First-principles data

compound, space group, theory, remark, highest Γ-point phonon frequency [cm⁻¹]
Cd2Cu2Ba2S5, "C2/m, no. 12", GGA-PBEsol, without LO-TO splitting, 298
Cd2Mg2STe3, "Pmm2, no. 25", PBEsol0+SOC, without LO-TO splitting, 334